DFT results

According to r2SCAN, monoclinic KSH (space group P21/m) has a nearest neighbours (H–S) of 1.35 Å and a nearest neighbours (K–S) of 3.25 Å.